Computed values

## Al15As17S48 (Cm, No. 8), spin polarisation off
optB86b-vdW results
formation energy: -0.60 eV/atom

## SrCa2Zn (P4mm)
DFT-r2SCAN results
shear modulus: 14 GPa
Young's modulus: 34 GPa

## Ba3ZnON2 (P4/mmm, No. 123)
DFT-r2SCAN results
bulk modulus: 64 GPa

## Fe3Pd (Fm-3m, No. 225), (210)-oriented surface
DFT-r2SCAN results
work function: 4.15 eV

## C6O2F4 (fluoranil) (P21/c, No. 14), substitutional Se impurity at the C site (Se_C)
the study of a defect in HSE06 (with r2SCAN+rVV10's lattice and size correction) results
defect's donor level by HSE06, below the conduction-band bottom: 1.39 eV
defect's deepest level by HSE06, from the nearer band edge: 1.39 eV

## La6Pb3N2 (I4/mmm, No. 139)
DFT-r2SCAN results
shear modulus: 28 GPa
Young's modulus: 71 GPa

## Zr8C3N2 (C2/m, No. 12)
DFT-r2SCAN results
elongation of the equilibrium shape: 1.01
flatness of the equilibrium shape: 1.028
share of the equilibrium shape on its main form of face: 48 %
mean surface energy of the equilibrium shape: 1.90 J/m²
formation energy of a 5 nm particle: -0.885 eV per atom
sphericity of the equilibrium shape: 0.87

## Sr16RuSi7O32 (P1)
r2SCAN0 results
theoretical band gap: 4.04 eV